{"compound": "monoclinic Ag2FeY8", "space_group": "C2/m, monoclinic", "method": "r²SCAN", "⟨q_Bader⟩(Y) [e]": 1.07, "⟨q_Bader⟩(Fe) [e]": -3.07, "⟨q_Bader⟩(Ag) [e]": -2.76}
{"compound": "orthorhombic Ag2TmHoTe4", "space_group": "Cmm2, orthorhombic", "method": "HSE", "remark": "4f levels left out", "calculated direct band gap [eV]": 1.44, "calculated electronic band gap E_g with SOC included [eV]": 1.34, "calculated spin-orbit-corrected direct band-gap energy [eV]": 1.37}
{"compound": "tetragonal AlZn2BaSi", "space_group": "I4mm, tetragonal", "method": "r²SCAN", "CIE 1976 lightness": 76, "colour parameter a*": 1, "b* value": -4, "C*_ab": 4}
{"compound": "hexagonal Ga3PtCa3Ge2", "space_group": "P-62m, hexagonal", "method": "r²SCAN", "reflectivity (450 nm) [%]": 55, "reflectivity (550 nm) [%]": 58, "reflectivity (633 nm) [%]": 54, "reflectivity (650 nm) [%]": 54}